DFT results

Task: estimate the r2SCANh result for orthorhombic rubidium tetrathiomolybdate (Pnma, #62).
Answer: formation energy -1.15 eV/atom